An O atom (bonded to 1 In, 2 Ga and 1 Zn; 2.80 Å from the defect) at an O vacancy holding two H (charge +2; as one H on metal and a hydroxyl; the missing O was bonded to 1 In, 1 Ga and 2 Zn; nearest metals Ga at 1.9 Å, Zn at 2.1 Å, Zn at 2.5 Å, In at 2.6 Å and Ga at 3.5 Å) in amorphous InGaZnO4 (cooled at 3 K/ps) was studied in HSE06 on r²SCAN geometries (remark: such values missed their lab check; a learned potential made the glass; includes a lasting rearrangement of the glass), where its C_Q(¹⁷O) equals -3.89 MHz.